Simulation summary

rhombohedral Mg1 O6 Sn2 Zn1 (R3); PBE+D3; volume: 12 Å³ per atom